Computed values

amorphous silicon oxycarbide with 9% C and no H (modelled as Si42C10O64), one H2 molecule, at one cell's lowest site, centred 3 Å from the nearest atom of the undisturbed glass, closest contacts H to O 2.71 Å and H to O 2.94 Å, at rest by r2SCAN+rVV10 (remark: the glass is a bond-switching model) -> highest harmonic eigenfrequency of the guest with the glass immobilised 4350 cm-1, 2nd largest harmonic wavenumber of the guest species with the host immobilized 300 cm-1, 3rd highest harmonic frequency of the guest (host atoms fixed) 240 cm-1, ω_harm of the guest (4th highest mode, fixed host) 220 cm-1, ω_harm of the guest (5th highest mode, fixed host) 150 cm-1, ω_harm of the guest (6th highest mode, fixed host) 130 cm-1
a-InGaZnO (In:Ga:Zn = 1:4:1), Ga atom (neighbours O at 1.84, 1.85, 1.98 and 2.28 Å; H at 1.60 Å; nearest metal Ga at 3.03 Å; 1.6 Å from the defect) at an O vacancy holding one H (charge +1; as H on metal; the missing O was bonded to 3 Ga; nearest metals Ga at 1.8 Å, Ga at 2.0 Å, Ga at 2.2 Å, Ga at 3.1 Å and Zn at 3.1 Å) by r2SCAN ΔSCF (remark: not checked against measurements; a learned potential made the glass; without the cell's charged background, about 0.2 eV higher per unit of positive charge) -> E_B(Ga 2p) − ⟨E_B(Ga 2p, defect-free film)⟩ 0.19 eV
otherwise hydrogen-covered silicon (110) face, band of the Si-H stretch of SiH bonded to three Si (one mode per cell) at the reacting site after the step SiH2CH3* → SiH* + CH4(g) (at two bonded surface atoms (Si-SiH2CH3 and Si-H)), 1.3 nm² cell by rev-vdW-DF2 (remark: the product may have lower forms) -> vibrational frequency in the harmonic approximation 2087 cm-1
amorphous InGaZnO₄ quenched at 3 K/ps, O atom (bonded to 3 In and 1 Zn; 3.80 Å from the defect) at an O vacancy holding one H (charge -1; as H on metal; the missing O was bonded to 2 In and 1 Ga; nearest metals Ga at 1.7 Å, In at 1.8 Å, In at 2.2 Å, Ga at 3.3 Å and Zn at 3.5 Å) by HSE06 on r2SCAN geometries (remark: such values missed their lab check; a learned potential made the glass; it may ionize in a larger cell; metals trap two of the electrons, and in HSE06 such forms are almost never as stable as charge +1) -> electric quadrupole coupling constant C_Q of the O-17 nucleus -1.77 MHz
the reaction CCH2OH* + O* → CCHOH* + OH* on Ru(0001) by harmonic transition-state theory on RPBE//rev-vdW-DF2 -> log10(k_f/s⁻¹) at 200 °C, per site at unit coverages 1.1, log10(k_f/s⁻¹) at 300 °C, per site at unit coverages 3.2, log10(k_f/s⁻¹) at 400 °C, per site at unit coverages 4.7, log10(k_rev/s⁻¹) at 300 °C, per site at unit coverages 4.3
Mo(cyclo[CCHCHCHCH]) adsorbed on Si-terminated tetragonal MoSi2(112) by r2SCAN+rVV10//rev-vdW-DF2 (remark: the same calculation in rev-vdW-DF2 missed its lab check) -> E_f [reference phases: Mo(s), CH₄(g), H₂(g)] 4.54 eV
an isolated pair of neutral P and Ir atoms, lowest electronic state found, classical scattering by the repulsive part of the potential, by centre-of-mass energy by scalar-relativistic MP2 (remark: not checked against measurements) -> transport cross-section σ_tr at E = 100 eV 3.91 Å², transport cross-section σ_tr at E = 300 eV 2.51 Å², transport cross-section σ_tr at E = 1000 eV 1.34 Å²
amorphous Ta₃₆Si₁₄N₅₀ with one Ta atom replaced by Ru, mean over sites by PBEsol on r2SCAN geometries (remark: not checked against measurements; a learned potential made the glass; only 1 site gave a value; sites were chosen for an easy hop of the host's atom) -> vacancy exchange barrier with a neighboring Ta vacancy 1.30 eV